Computed values

r2SCAN+U gives Br6 Na1 Pu1 Rb1 (P-31c) an energy above the convex hull of 14 meV per atom and a ρ_calc of 3.88 g/cm3.